First-principles data

## B1 GaN, +1% axial strain in the [001] direction
BEEF-vdW results
energy difference ΔE with respect to the unstrained lattice: 0.573 meV per atom
uniaxial stress σ (positive in tension): 1.944 GPa

## Si5C3Ge2 (I-4m2), -1.6% isotropic strain within the (001) plane
HISS results
remark: doubtful
energy difference ΔE with respect to the unstrained lattice: 6.299 meV per atom

## WBi6O12 (R-3), shear strain of +1.5% between the [1-100] and [11-20] directions
SevenNet-0 (machine-learned potential) results
energy difference ΔE with respect to the unstrained lattice: 0.281 meV per atom
shear stress σ_s: 0.377 GPa

## L12 Pd3Pt, (001) biaxial strain, ε_∥ = -3%, ε_⊥ = 0
PET-OMat-S (machine-learned potential) results
energy difference ΔE with respect to the unstrained lattice: 35.66 meV per atom
average in-plane stress (σ_xx + σ_yy)/2 (tensile > 0): -13.69 GPa

## CsTiO6Cl (P312), +2.4% biaxial strain in the (0001) plane, other dimensions held
DFT (r2SCAN) results
energy difference ΔE with respect to the unstrained lattice: 13.77 meV per atom
average in-plane stress (σ_xx + σ_yy)/2 (tensile > 0): 5.694 GPa

## fluorite-type PtAl2 (Fm-3m), -1.2% uniaxial strain along [001]
PET-OMAD-S (machine-learned potential) results
energy difference ΔE with respect to the unstrained lattice: 0.800 meV per atom
uniaxial stress σ (positive in tension): -1.239 GPa

## BaZnO2 (P3121), -1% uniaxial strain along [1-100]
DFT (r2SCAN) results
energy difference ΔE with respect to the unstrained lattice: 0.465 meV per atom
uniaxial stress σ (positive in tension): -0.903 GPa

## AlBPSb (P3m1), +1% isotropic strain within the (0001) plane
r2SCAN+D3(BJ) results
energy difference ΔE with respect to the unstrained lattice: 2.525 meV per atom
average in-plane stress (σ_xx + σ_yy)/2 (tensile > 0): 2.247 GPa

## CdTe, +1.5% axial strain in the [110] direction
DFT-PBEsol results
energy difference ΔE with respect to the unstrained lattice: 0.941 meV per atom
uniaxial stress σ (positive in tension): 0.588 GPa

## wurtzite MgTe (P63mc), +1.5% biaxial strain in the (0001) plane
DFT-PBEsol results
energy difference ΔE with respect to the unstrained lattice: 2.663 meV per atom
average in-plane stress (σ_xx + σ_yy)/2 (tensile > 0): 0.854 GPa

## PtSnHfSe6 (R3), +2.4% isotropic strain within the (0001) plane
r2SCAN+rVV10 results
energy difference ΔE with respect to the unstrained lattice: 10.34 meV per atom
average in-plane stress (σ_xx + σ_yy)/2 (tensile > 0): 2.714 GPa

## alpha′-InAg3 (Pm-3m), -0.5% axial strain in the [111] direction
DFT-PBEsol results
remark: doubtful: the k-mesh, or the interpolation on it, may be too coarse
energy difference ΔE with respect to the unstrained lattice: -0.009 meV per atom
uniaxial stress σ (positive in tension): -0.196 GPa